| Formula | System | Theory | Remark | Result |
|---|---|---|---|---|
| bare Co(0001) surface | reaction Ru(chd)(CO)3 → C9H7O3Ru* + H* (by C-H scission; Ru(chd)(CO)3 = tricarbonyl(1,3-cyclohexadiene)ruthenium), 0.84 nm² surface unit cell | RPBE//r2SCAN+rVV10 | not checked against measurements | reaction energy (from the separated reactants to the adsorbed products) 0.45 eV |
| α-cristobalite SiO2(101) with 4.9 OCH3 per nm² | reaction OMe* + HfCl4 → Cl* + HfCl3(OMe), 1.63 nm² cell | optB88-vdW//r2SCAN+rVV10 | r2SCAN+rVV10 missed its lab check on barriers | activation barrier (from the adsorbed state) 1.36 eV; transition-state energy (relative to the separated reactants) 0.32 eV |
| wurtzite CoO(0001) with 5.7 bridging OH per nm² (a model of native cobalt oxide) | reaction O-H* + Mo(C6H6)2 → O-Mo(C6H6)(C6H6·H)*, 1.40 nm² surface unit cell | rev-vdW-DF2//r2SCAN+rVV10 | r2SCAN+rVV10 missed its lab check on barriers; a lower path may exist; a structure isn't fully relaxed; this method nearly closes the oxide's gap | transition-state energy (relative to the separated reactants) 0.92 eV |
| pristine TiN(100) | MoCl5 adsorbed on a full inhibitor layer of CF3C2H4SH (bound by CF3C2H4SH → C3H4SF3* + ½ H2; 5.6 per nm²), surface cell area 1.78 nm², p = 10 Pa | transition-state theory on rev-vdW-DF2//r2SCAN+rVV10 | not checked against measurements; with estimated vibrations | log10 of the equilibrium fractional coverage by the intact molecule, ignoring reactions (400 °C) -11.7 |
| bare Cu(111) surface | reaction [C2H3O2]* + HfI4 → I* + [C2H3O2]HfI3* at a full inhibitor layer of acetic acid (bound by AcOH → C2H3O2* + ½ H2; 6.7 per nm²), surface cell area 1.48 nm², p = 10 Pa | transition-state theory on r2SCAN+rVV10 | not checked against measurements; from a constrained structure, not a true saddle; the top may be a constrained point on the way into the layer; with estimated vibrations | log10 of the prefactor of the reaction from the adsorbed state in s⁻¹ (250 °C) 12.7; log10 of the rate constant of the reaction from the adsorbed state in s⁻¹ (250 °C) 10.8; log10 of the reaction probability per collision (250 °C) -3.8 |
| bare amorphous HfO2 | reaction Ru(tmm)(CO)3 → RuC7H6O3* (in which its C bonds to the surface's O; Ru(tmm)(CO)3 = tricarbonyl(trimethylenemethane)ruthenium), 1.19 nm² cell | optB88-vdW//r2SCAN+rVV10 | not checked against measurements; one patch of a glass that a learned potential made | reaction energy (from the separated reactants to the adsorbed products) -1.23 eV |
| Ru(0001)-(2×2)-O (0.25 ML, hcp sites) | reaction Hf(NMe2)4 → C8H23HfN4* + H* (by C-H scission, on the surface's metal atoms; Hf(NMe2)4 = tetrakis(dimethylamido)hafnium) at a full inhibitor layer of aniline (bound by aniline → C6H6N* + ½ H2; 4.0 per nm²), 1.76 nm² surface unit cell | r2SCAN+rVV10 | - | Bader charge of the reacting Ru atom at the transition state 0.26 e; Bader charge of the reacting C atom at the transition state 0.57 e; Bader charge of the reacting H atom at the transition state -0.16 e |
| bare Mo(110) surface | reaction Mo(CO)6 → Mo(CO)5* + CO* at a full inhibitor layer of acetic acid (bound by AcOH → C2H3O* + O* + ½ H2; 3.9 per nm²), surface cell area 1.54 nm², p = 10 Pa | transition-state theory on optB88-vdW//r2SCAN+rVV10 | not checked against measurements; from a constrained structure, not a true saddle; other bonds change too; with estimated vibrations | log10 of the net rate per site in s⁻¹, ignoring competing reactions (150 °C) -11.4; log10 of the net rate per site in s⁻¹, ignoring competing reactions (250 °C) -9.9; log10 of the net rate per site in s⁻¹, ignoring competing reactions (350 °C) -8.9 |
| hydroxylated ZrO2(-111) in the monoclinic phase, with 4.5 bridging OH/nm² | reaction O-H* + Ru(C6H6)(chd) → O-Ru(C6H6)(chd·H)* (Ru(C6H6)(chd) = (benzene)(1,3-cyclohexadiene)ruthenium), surface cell area 1.33 nm², p = 10 Pa | transition-state theory on optB88-vdW//r2SCAN+rVV10 | r2SCAN+rVV10 missed its lab check on sticking probabilities; a lower path may exist; the saddle may be that of another motion; with estimated vibrations | Arrhenius activation energy of the reaction from the adsorbed state (250 °C) 1.06 eV; log10 of the rate constant of the reaction from the adsorbed state in s⁻¹ (250 °C) 1.8; log10 of the reverse rate constant in s⁻¹ (250 °C) 10.5; log10 of the forward rate per site in s⁻¹, ignoring the reverse reaction (250 °C) -3.4 |
| bare cubic TaN(100), distorted | pentakis(dimethylamido)tantalum adsorbed, 1.54 nm² cell | r2SCAN+rVV10 | not checked against measurements; the adsorbed molecule has a nearly broken bond; the ideal slab's distortion is peculiar to this cell | molecular adsorption energy (negative if bound) -2.88 eV |
| bare W(110) surface | reaction [C4H9S]* + SiH3(NiPr2) → NiPr2* + [C4H9S]SiH3 (SiH3(NiPr2) = (diisopropylamino)silane) at a full inhibitor layer of butanethiol (bound by BuSH → C4H9S* + ½ H2; 6.1 per nm²), surface cell area 1.48 nm², p = 10 Pa | transition-state theory on optB88-vdW//r2SCAN+rVV10 | not checked against measurements; from a constrained structure, not a true saddle; with estimated vibrations | log10 of the rate constant of the reaction from the adsorbed state in s⁻¹ (250 °C) -67.7 |
| amorphous Si3N4 with surface densities of 4.3 NH2 and 4.3 NH per nm² | reaction [C6H5O]* + Ru(EtCp)2 → EtCp* + [C6H5O]Ru(EtCp) (Ru(EtCp)2 = bis(ethylcyclopentadienyl)ruthenium) at a full inhibitor layer of phenol (bound by phenol → C6H5O* + H*; 1.7 per nm²), surface cell area 1.16 nm², p = 10 Pa | transition-state theory on rev-vdW-DF2//r2SCAN+rVV10 | not checked against measurements; from a constrained structure, not a true saddle; its edge-sharing tetrahedra may be unusually reactive; one patch of a glass that a learned potential made; the slab has a lower form; with estimated vibrations | log10 of the rate constant of the reaction from the adsorbed state in s⁻¹ (250 °C) -39.0 |